First-principles data

YAuPb [#216] by r²SCAN -> crystal density 10.43 g cm⁻³, energy relative to competing phases -97 meV atom⁻¹, cohesive energy 4.28 eV/atom, DOS at EF 0.03 per eV per atom